Calculated properties

* rhombohedral MnGeTe2 (space group R-3m): r2SCAN+rVV10 largest atomic moment 4.39 μB, magnetisation 0.00 T, lead of parallel spins over the best other order -34 meV per magnetic atom